Formula; Symmetry; Case; Method; Remark; Result
ordered Mg2.5Zn0.5Al; Amm2; -; DFT (PBE); -; mean distance from Zn to its 12 nearest neighbours 3.035 Å
Sn2Ge2SSe3; Pm; v_Se^× (site 4 of 6), 32-site supercell, all Δμ = 0 relative to the elemental phases; DFT (LDA); doubtful: it includes the strain energy of another functional's geometry; formation energy 2.27 eV
Hf2ZrC3; P-3m1; W_Zr, 1 out of 4; TPSS; doubtful: it includes the strain energy of another functional's geometry; substitution energy 1.89 eV
LiMoC2; R-3m; (11-20) surface, thickness t = 4.6 Å; DFT (r2SCAN); -; "mean distance to the nearest neighbour 2.040 Å; distance between the film's outermost nuclei 3.292 Å; shortest distance between two atoms 1.949 Å"